Calculated properties

According to r2SCAN meta-GGA, monoclinic PtIn in C2/m has a volume per atom of 18.9 Å³ per atom.
According to r2SCAN meta-GGA, CsCaCl3 in Pm-3m has a volume per atom of 31.6 Å³ per atom.
According to r2SCAN meta-GGA, orthorhombic Ba4Ir4CdTl in Pmmm has a volume per atom of 26.9 Å³ per atom.
At the r2SCAN+rVV10 level, SnI2F2 in I4/mmm shows a volume per atom of 29.0 Å³ per atom.
At the DFT (PBE) level, orthorhombic CrOF in Pmn2_1 shows a volume per atom of 10.8 Å³ per atom.
According to r2SCAN meta-GGA, NdMn6GaSn5 in P-6m2 has a volume per atom of 19.4 Å³ per atom.
At the vdW-DF3-opt2 level, LiCdI3 in P3m1 shows a volume per atom of 34.0 Å³ per atom.
According to r2SCAN meta-GGA, cubic RbBiO3 in Pm-3m has a volume per atom of 15.3 Å³ per atom.
According to DFT (PBEsol), tetragonal ZnMnSe2 in P-4m2 has a volume per atom of 22.7 Å³ per atom.
According to r2SCAN+rVV10, rhombohedral K3Bi2Br9 in R32 has a volume per atom of 40.0 Å³ per atom.
According to DFT (PBE), orthorhombic Ba3Cr4Mn2As6 in Immm has a volume per atom of 21.8 Å³ per atom.
According to DFT (PBE), Sr8LaRh in R-3m has a volume per atom of 50.5 Å³ per atom.